[HSE03] InGaPAs in Pmm2, orthorhombic: theoretical minimum direct band gap = 0.984 eV
[DFT (PBE)] PtCu3 in P2/m: cell volume per atom = 13 Å³/atom
[SCAN] Ba₃ZrTi₂O₉ in P4mm, tetragonal, +2% biaxial strain in the (001) plane: theoretical minimum direct band gap = 2.248 eV
[vdW-DF-C09] Hf2Zr2C3N in R-3m (remark: doubtful: it includes the strain energy of another functional's geometry): formation energy per atom = -1.4 eV atom⁻¹
[SCAN] TaVS₅ in P2/m, monoclinic (remark: doubtful: it includes the strain energy of another functional's geometry): formation energy per atom = -0.6 eV atom⁻¹
[DFT (PBE)] CoNiGe₂ in P2₁, monoclinic: density of states within about 0.2 eV of the Fermi energy = 0.506 states/eV per atom
[HSE03] LaOBiSe2 in P4/nmm: theoretical band gap = 1.1 eV
[DFT (PBEsol)] La₄CuAlO₈ in C2/m, monoclinic, +2.4% biaxial strain in the (010) plane, other dimensions held (remark: doubtful): harmonic average of the effective mass of holes over crystal directions = 2.596 mₑ
[PBE+D3(BJ)] ordered BiTe₀.₅Se₀.₅ in P3m1, trigonal, -4.5% uniaxial strain along [1-100]: lattice parameter a = 4.196 Å, length of lattice vector c = 23.59 Å, density ρ = 8.412 g cm⁻³, avg. NN distance rNN = 2.993 Å, minimum distance from Bi to its nearest neighbors = 2.861 Å, longest Bi–neighbour distance in the first coordination sphere = 3.375 Å
[DFT (PBE)] VOBr, two-dimensional crystal, +2% uniaxial strain along a shortest lattice vector: density of states within about 0.2 eV of the Fermi energy = 0.766 states/eV per atom, spin polarisation in the vicinity of the Fermi level = 100 %, highest spin moment of any atom = 1.895 Bohr magnetons, E_strained − E_unstrained = 2.213 meV atom⁻¹, uniaxial stress (tension positive) = 1.835 N/m
[HSE06 hybrid DFT] Nb₃VO₈ in Cmmm, orthorhombic: highest spin moment of any atom = 2.358 Bohr magnetons
[DFT (PBEsol)] FeNiB₂ in P2₁/m, monoclinic, -0.8% uniaxial strain along [001]: longest Fe–neighbour distance in the first coordination sphere = 2.136 Å, average strain perpendicular to the loading direction = 0.291 %
[DFT (PBE)] ZrTiO4 in I41/amd, +1.5% biaxial strain in the (100) plane: length of lattice vector c = 6.525 Å, density ρ = 4.397 g cm⁻³, avg. NN distance rNN = 1.868 Å, minimum distance from Ti to its nearest neighbors = 1.813 Å, longest Ti–neighbour distance in the first coordination sphere = 1.830 Å, strain perpendicular to the (100) plane = -1.226 %; vs experiment: unstrained ZrTiO4 (orthorhombic, Pbcn): density 5.06 g/cm³
[AM05] ordered PtIn₁.₅Al₀.₅ in Cmmm, orthorhombic: formation energy per atom = -0.5 eV atom⁻¹
[MACE-MPA-0 (machine-learned potential)] Mg₂Cd₂HgSe₅ in P3m1, trigonal, -1.5% biaxial strain in the (11-20) plane: cell volume per atom = 29 Å³/atom
[r2SCAN meta-GGA] Ti₃ZrNb₂N₆ in P3m1, trigonal: density of states within about 0.4 eV of the Fermi energy = 0.420 states/eV per atom